Task: estimate the hybrid DFT (HSE06) result for WNi₃ (space group Pmmn).
Answer: calculated band gap 0.00 eV